shorted thin-film capacitor of wurtzite-structured Al₀.₆₇Sc₀.₃₃N(0001) with Ru-terminated RuAl(001) as top and bottom electrodes, 8 cation planes thick, ordered alloy with zigzag chains of the rarer cation, CsCl-type RuAl strained to fit the film, abrupt single-domain model, polarized from bottom to top, with one N moved from the film's outermost layer into the electrode at the top interface, one per 83 Å², neutral cell; r2SCAN+rVV10 (remark: not checked against measurements; the electrode is strained by up to 5.5%); total-energy change for uptake of that nitrogen atom by the electrode: 3.11 eV; Bader electron transfer ΔN (defect → bottom-electrode atoms): 0.46; electrons transferred from defect to top-electrode atoms (Bader): -0.98; Bader charge of the displaced N: -1.61 e; depth of the relocated N measured from the electrode's first metal plane into the electrode: 3.00 angstrom